When FeHf₆As₂ (P6̄2m) is calculated with r²SCAN, the N(E) within ~0.4 eV of E_F is 0.746 states/eV per atom, the Voigt–Reuss–Hill shear modulus is 82.75 GPa, the Young's modulus E in the Hill approximation is 208.5 GPa, the C11 is 243.4 GPa, the C12 is 105.0 GPa and the C44 is 104.1 GPa.
When Sb substituting for As (site 1 of 2) in a sheet of As3Se4 (1 in 12) is calculated with GAM (remark: doubtful), the N(E) within ~0.4 eV of E_F is 0.386 states/eV per atom.
When substitutional Al on the Sn site (site 2 of 2) in Sn₃Sb₂Se₆ (P3̄1m) (1 in 9) is calculated with vdW-DF-cx (remark: doubtful), the N(E) within ~0.4 eV of E_F is 0.253 states/eV per atom.
We ran optB88-vdW on a neutral Ir vacancy in AlIr₂TiY (I4̄m2) (25-atom cell) and found that its N(E) within ~0.4 eV of E_F is 0.791 states/eV per atom.
We ran HSE on substitutional As on the Ge site (site 7 of 9) in Sn₅Ge₉ (Imm2) (1 in 18) and found that its N(E) within ~0.4 eV of E_F is 0.147 states/eV per atom.
When substitutional Se on the S site (site 1 of 8) in MoW₂TaS₈ (Cm) (1 in 32) is calculated with LDA, the N(E) within ~0.4 eV of E_F is 0.257 states/eV per atom.
We ran rev-vdW-DF2 on TaSn₂VTe₂Se₆ (Pm) and found that its N(E) within ~0.4 eV of E_F is 0.499 states/eV per atom, its near-E_F spin polarization is 15.29 %, its maximum local spin moment is 0.649 μ_B and its mixing enthalpy with respect to P2/m VSn₂TaSe₈ and P2/m VSn₂TaTe₈ is -2.954 meV atom⁻¹.
When substitutional Zr on the Nb site in Co₄RuNb (F4̄3m) (1 in 4) is calculated with HISS, the N(E) within ~0.4 eV of E_F is 0.394 states/eV per atom, the near-E_F spin polarization is -12.28 %, the total magnetic moment per cell is 34.54 μ_B and the maximum local spin moment is 2.144 μ_B.